Computed values

orthorhombic molybdenum digermanide
functional: r2SCAN
√⟨u²⟩ per Cartesian component for Mo at 298 K: 0.050 Å
√⟨u²⟩ per Cartesian component for Ge at 298 K: 0.062 Å